Simulation summary

When B1 Ba1 Os1 (P4/nmm, tetragonal) is calculated with r²SCAN, the total magnetic moment per atom is 0.00 μB/atom.

When B3 Ba4 Dy1 O10 (Cm, monoclinic) (atoms: as cut) is calculated with G0W0 from r²SCAN (remark: 4f levels left out), the theoretical E_g (G0W0) is 6.37 eV.

We ran r²SCAN on the (11-20) Chevrel-phase YbMo6S8 surface and found that its surface formation energy is 0.54 J/m2.

When Dy on Cs's site in CsDy5S8 (C2/m) is calculated with the study of a defect in DD-RSH-CAM (with r²SCAN+rVV10's lattice and size correction) (remark: 4f levels left out), the distance of the deepest charge transition level from the closer band edge, calculated with DD-RSH-CAM is 1.01 eV.

We ran r²SCAN on Ag2 Ge1 Hg1 Se3 Te1 (P1, triclinic) and found that its ρ is 6.43 g/cm³, its energy above the convex hull of competing phases is 19 meV/atom and its cohesive energy (E_coh) is 2.71 eV/atom.

We ran r²SCAN+U on Li3 Ni2 O6 Sb1 (C2/m, monoclinic) (species: O2) and found that its O2 release energy is 5.27 eV per molecule and its relative mass loss Δm/m_0 for the first O2 release step is 9.0 %.

We ran r²SCAN on B5 O12 Yb3 (Pmna, orthorhombic) and found that its cell volume per atom is 9.1 Å^3/atom.

We ran HSE on perovskite NdLuO3 (remark: 4f levels left out) and found that its theoretical minimum direct band gap is 6.24 eV.

When the Co interstitial in Mg2 O8 Ti3 (P63mc, hexagonal) is calculated with r²SCAN, against HSE06's band edges, the depth of the defect's deepest level from the nearer band edge is 2.14 eV.

When Fe4 Ga13 (C2/m, monoclinic) is calculated with r²SCAN, the ρ is 7.48 g/cm³, the energy above the convex hull of competing phases is 74 meV/atom, the cohesive energy (E_coh) is 3.29 eV/atom and the density of states at the Fermi level is 0.27 per eV per atom.

When the (10-10) MAX-phase Ti2GaC surface (slab: large) is calculated with r²SCAN, the energy of fluorine adsorption with the regularized-restored SCAN (r²SCAN) functional is -2.14 eV.

When lead hexafluorozirconate (PbZrF6) (Cmme, orthorhombic) is calculated with G0W0 from r²SCAN (with r²SCAN's spin-orbit coupling added), the theoretical direct bandgap E_g,dir (G0W0 with SOC) is 7.73 eV and the theoretical E_g,dir − E_g (G0W0+SOC) is 0.11 eV.

We ran r²SCAN on the (001) Co2 Ni4 U3 surface (P-1, triclinic) and found that its energy of hydrogen adsorption with the regularized-restored SCAN (r²SCAN) functional is -0.77 eV, its ΔE_ads(CO) at the r²SCAN level is -2.232 eV and its atomic hydrogen adsorption energy minus CO adsorption energy from the r²SCAN meta-GGA is 1.46 eV.

When Ge2 Mn1 Pd3 (P-62m, hexagonal) is calculated with r²SCAN, the maximum local magnetic moment is 3.92 μB, the spontaneous magnetization is 0.00 T, the magnitude of the spin polarization at the Fermi level is 0.00 % and the E(lowest non-FM order) − E(FM) is -12 meV per magnetic atom.

When the (111) Bi1 La1 Se1 surface (P4/nmm, tetragonal) is calculated with r²SCAN, the surface formation energy is 0.52 J/m2.

We ran r²SCAN, against HSE06's band edges on Tl substituting for Mg in rock-salt magnesia and found that its E_C − E_D is 2.23 eV, its acceptor ionization energy ΔE_A from the valence band edge is 4.62 eV and its depth of the defect's deepest level from the nearer band edge is 2.23 eV.

When the (102) surface of In2SbP (I-42d) is calculated with r²SCAN, the surface formation energy is 0.55 J/m2.

We ran r²SCAN on the (11-21) Rh3 Si2 Sm1 surface (P6/mmm, hexagonal) and found that its surface formation energy is 1.77 J/m2.

When Er2MgSe4 (Fd-3m) is calculated with r²SCAN+rVV10, the cell volume per atom is 27.1 Å^3/atom.

We ran r²SCAN+rVV10 on a neutral Cd-site vacancy in Cd1 Cs2 S2 (Ibam, orthorhombic) (Cd-rich chemical potentials) and found that its defect formation enthalpy ΔH_f is 3.37 eV.

We ran r²SCAN+rVV10 on As1 Sc3 Te3 (I4132, cubic) and found that its elastic shear modulus is 36 GPa and its E-modulus is 89 GPa.

When Al1 Fe5 Pt6 (Cmmm, orthorhombic) is calculated with r²SCAN, the cell volume per atom is 14.0 Å^3/atom.

When silver gallium oxide (AgGaO2) (I-42d, tetragonal) is calculated with r²SCAN, the total magnetic moment per atom is 0.00 μB/atom.

When a neutral N-site vacancy in N3 Y2 Zr2 (C2/m, monoclinic) (N-rich chemical potentials) is calculated with r²SCAN, the defect formation enthalpy ΔH_f is 4.54 eV.